DFT results

At the r²SCAN+rVV10 on r²SCAN geometries level, an extra Ba atom in organosilicate glass (SiCOH) with one methyl group to each Si (charge 0, mean over cells' lowest sites) (remark: not checked against measurements; the glass is a bond-switching model) shows an incorporation energy with respect to bulk Ba of -0.21 eV and an E_sol (ref. free Ba atom) of -2.40 eV.
According to r²SCAN, Sn at the Σ3 (111)[1-10] symmetric tilt grain boundary of bcc Mo (energetically preferred site, 0.69 nm² of boundary area per solute atom) has a d_min(Sn-Mo) at the Sn solute of 2.85 Å, a net Bader charge of the Sn solute of -0.19 e and a Voronoi volume of the Sn solute of 19.0 Å³.
According to rev-vdW-DF2, Rh_2 cluster adsorbed on a freestanding MoS2 monolayer with a top-side S vacancy concentration of 1/16 (lowest-energy structure found, unreacted with the surface) (remark: the same calculation in r2SCAN+rVV10 missed its lab check) has an energy per metal atom referenced to the bulk phase of the metal of 1.62 eV and a mean adsorption energy per atom relative to free atoms (positive = exothermic) of 4.49 eV.
At the rev-vdW-DF2 level, the reaction Al(N(CH3)2)(CH3)2* → Al(N(CH3)2)(CH3)* + CH3* on Al/Sc-terminated Al3Sc(111) shows an aluminum-carbon distance in the activated complex (bond being broken) of 2.46 Å, a ν_imag of the transition state (magnitude, slab frozen) of 161 1/cm and a ZPE(TS) − ZPE(reactant state) of -0.04 eV.